Computed values

Ir2Si3S3 (R-3, rhombohedral) | r2SCAN+rVV10 | E_f -0.73 eV atom⁻¹
EuB2O4 (europium(II) metaborate) (P21/c, monoclinic) | r2SCAN | net spin moment 1.00 μB per atom
Sr4LiAsTe2Se (P63/mmc, hexagonal), neutral Se vacancy (VSe) | r2SCAN+rVV10 | total magnetic moment change ΔM upon vacancy formation 0.00 μB
Al5Mg3BiTe9 (Pm, monoclinic) | HSE06 | computed direct band gap 1.31 eV | computed E_g (with SOC) 1.04 eV
AgY4Li3Se8 (R-3m, rhombohedral) | HSE06 | computed bandgap energy 2.37 eV
GaLa2O2Cl (Cmcm, orthorhombic) | r2SCAN+rVV10 | bulk elastic modulus 73 GPa
Lu8O11 (Cc) | PBEsol | average volume per atom 14.5 Å³/atom
Sn3Ba4O10 (I4/mmm, tetragonal) | HSE06 | computed bandgap energy 3.21 eV
PdCoSi (F-43m, cubic) | PBEsol | E_f -0.43 eV atom⁻¹
CeGeAsO6 (P312, trigonal) | HSE06 (remark: the magnetic order is undecided) | maximum local magnetic moment 0.95 μB | J_s 0.11 T | lowest energy among non-FM spin configurations, referenced to FM 0.0 meV per magnetic atom
Zr2HfSi (P42/n, tetragonal), (130) surface plane | r2SCAN | surface formation energy 1.97 J/m2
Al4Cu4PSe6I (F-43m, cubic) | r2SCAN+rVV10 | density 4.74 g/cm3 | energy above the convex hull of competing phases 49 meV atom⁻¹ | energy of cohesion 3.93 eV atom⁻¹